Computed values

According to HSE06, C4H9ClN2 (space group No. 15) has a calculated band gap of 5.68 eV. According to HSE06, Ba2Mn(BO3)2 (space group No. 166) has a calculated band gap of 5.06 eV. According to HSE06, PuHBr2 (space group No. 194) has a calculated band gap of 3.15 eV. At the HSE06 level, Cr2SnTe4 (space group Fd-3m) shows a calculated band gap of 0.00 eV. At the HSE06 level, MgMo2O4 (space group No. 227) shows a calculated band gap of 2.71 eV. At the HSE06 level, SrI2 (space group Pbca) shows a calculated band gap of 4.94 eV. According to HSE06, K2BaUF8 (space group No. 119) has a calculated band gap of 3.46 eV. At the r²SCAN+rVV10 level, C4H4CdN4O6 (space group No. 14) shows a calculated band gap of 2.87 eV. According to r²SCAN, β-Mn-type Mo3Re2C has a calculated band gap of 0.00 eV. According to r²SCAN+rVV10, SrScSb (space group P4/nmm) has a calculated band gap of 0.00 eV. According to r²SCAN+U, Pb3Fe2(PO4)4 (space group No. 14) has a calculated band gap of 2.68 eV. At the HSE06 level, TlTa(AsO4)2 (space group No. 164) shows a calculated band gap of 4.58 eV. At the r²SCAN level, Pt3Cu4 (space group No. 148) shows a calculated band gap of 0.00 eV. According to HSE06, Sr2Bi2O5 (space group No. 11) has a calculated band gap of 3.21 eV. At the HSE06 level, RbBaVF6 (space group No. 156) shows a calculated band gap of 3.67 eV. According to HSE06, ordered Na0.5Li0.5MnBr3 (space group No. 146) has a calculated band gap of 4.72 eV.